The 197Au Mössbauer spectrum of Sc2PtAuGe2 (P3m1) was studied in r2SCAN meta-GGA, where its gold quadrupole splitting Δ equals 0.97 mm/s, its main component V_zz of the EFG tensor at Au equals 9.17 ×10²¹ V/m² and its electric field gradient asymmetry η at the gold nucleus equals 0.00.
Within r²SCAN with HSE06 band edges, B_i in cristobalite-type boron arsenate (I-4) (remark: further charges may be stable) is found to have a ZPL energy for hole capture by the 0 charge state of 4.59 eV, a reorganisation energy λ for hole capture by a centre of charge 0 of 1.17 eV, an average phonon energy for hole capture in charge state 0 of 66 meV, a classical NMP hole-capture barrier (initial charge state 0) of 2.49 eV, a luminescence peak if a centre of charge 0 captures a hole radiatively of 3.42 eV and a FWHM at 300 K of the luminescence from hole capture by a centre of charge 0 of 0.71 eV.
monoclinic Cu2CdSnSe2S2 (C2) was studied in GW (G0W0@HSE06), where its calculated minimum direct band gap equals 1.09 eV, its calculated E_gap with SO coupling equals 1.09 eV and its calculated min. direct gap (incl. SOC) equals 1.09 eV.
Within r2SCAN meta-GGA, orthorhombic Cr5MnIr6 (Immm) is found to have an energy above the ground-state hull of 6 meV/atom.
Within r2SCAN meta-GGA, VCoPt2 (P4/mmm) is found to have a main component V_zz of the EFG tensor at Co of -0.06 ×10²¹ V/m².
orthorhombic La4SbN2 (Cmcm) was studied in r2SCAN meta-GGA, where its cell volume per atom equals 24.6 Å³ per atom.
Within DD-RSH-CAM, H_i in triclinic RuMo2Se4 (P-1) is found to have a (+/0) CTL above the VBM of 0.56 eV and a donor ionization energy (+/0) of 0.34 eV.
Within r2SCAN meta-GGA, the 193Ir Mössbauer spectrum of MgIr2Al3 (Cmmm) is found to have an iridium quadrupole splitting Δ of -2.97 mm/s, a main component V_zz of the EFG tensor at Ir of -19.1 ×10²¹ V/m² and an electric field gradient asymmetry η at the iridium nucleus of 0.24.
orthorhombic Pd2PtCu (Cmmm) was studied in r2SCAN meta-GGA, where its main component V_zz of the EFG tensor at Pd equals -0.87 ×10²¹ V/m², its Pd NQCC (absolute value) equals 13.9 MHz, its highest ν_NQR(Pd) equals 3.84 MHz, its main component V_zz of the EFG tensor at Pt equals 2.05 ×10²¹ V/m² and its electric field gradient asymmetry η at the platinum nucleus equals 0.31.
Within r2SCAN meta-GGA, cubic LaScZn2 (Fm-3m) is found to have a D_sw of 279 meV Å² and an exchange stiffness of 0.49 pJ/m.
Valence-band holes in trigonal HfZr2Se6 (P-3m1) was studied in r²SCAN+SOC (remark: The undoped crystal's own electrons and holes change the coefficient by 10 μV/K or more up to 10¹⁸ per cm³ at 600 K and up to 10¹⁹ at 900 K, and the second set's often at heavier doping and lower temperature too. Those values hang on the gap, and on giving electrons and holes the same relaxation time. r2SCAN usually makes a gap too narrow. HSE06 gives these bands a gap of 0.82 eV), where its S (600 K, doping 1e+21 cm⁻³) equals 61 μV K⁻¹.
PdS2 on BiTeI was studied in HSE06 with a spin-orbit shift, where its calculated band gap E_g of the bottom layer equals 0.974 eV and its calculated band gap E_g of the top layer equals 2.214 eV.
Within r²SCAN with HSE06 band edges, Mn_Cd in rhombohedral HgCd2O3 (R-3m) (chemical potentials set by the host's decomposition products) (remark: further charges may be stable) is found to have a defect formation energy at the valence band maximum (q = +3) of -0.97 eV and a defect formation energy at the valence band maximum (q = +2) of -1.69 eV.
Within r2SCAN meta-GGA, the 197Au Mössbauer parameters of monoclinic La2RhPdAu (P21/m) is found to have a gold quadrupole splitting Δ of 2.55 mm/s, a main component V_zz of the EFG tensor at Au of 23.9 ×10²¹ V/m² and an electric field gradient asymmetry η at the gold nucleus of 0.14.
Within HSE06+SOC, valence-band holes in B1 lutetium(III) nitride is found to have a peak thermoelectric power factor per relaxation time at 300 K of 7.5 ×10¹⁰ W/(m K² s), a peak thermoelectric power factor per relaxation time at 600 K of 26 ×10¹⁰ W/(m K² s) and a peak thermoelectric power factor per relaxation time at 900 K of 55 ×10¹⁰ W/(m K² s).
Within r²SCAN+rVV10, monoclinic Cs6Br5 (C2/m) is found to have an average electron effective mass of 1.50 mₑ.